B3LYP-D4/C-PCM run on intermediate in the aqueous oxidation of the Ge-Si bond of GeH2(SiH3)-SiH3 (a cluster model of SiGe) by H2O2, 3 further explicit waters, etchant at 1 mol/L, multistep oxidation; at this point: with the bond whole finished: Ge-Si distance (bond to the leaving group) = 2.413 Å
HISS run on H interstitial near the interface of SiO2 and Si0.75Ge0.25(001) strained to Si, site in a-SiO2 at 5.6 Å from interface no. 1, bound to 1 O in the +1 state and to 1 Si in the -1 state (remark: one site in one model; its depth differs with its charge; the same calculation in HSE06 missed its lab check) finished: effective correlation energy U (charge 0) = -1.03 eV
r2SCAN ΔSCF on r2SCAN+rVV10 geometries run on clean monoclinic HfO2(-111) surface, Hf atom (bonded to 3 N and 5 C, and to 2 O of the surface) of intact adsorbed HfCp(NMe2)3, θ = 0.76 nm⁻² (remark: its lab check passed, but had no case like this; its calibration, in a metal, may not carry over; less sure for a transition metal in a compound) finished: core-level Hf 4f7/2 binding energy (from the vacuum level of the adsorbate-free surface, calibrated to one measured line) = 21.17 eV
r²SCAN run on CoSi in P213, off-center F on Co's site (remark: not checked against measurements) finished: formation energy relative to that of F's most stable site (extreme Co-rich limit, where a native defect costs no energy) = 1.44 eV, formation energy relative to that of F's most stable site (extreme Si-rich limit, where a native defect costs no energy) = 0.00 eV, formation energy relative to that of F's most stable site (chemical potentials midway between their two extremes) = 0.00 eV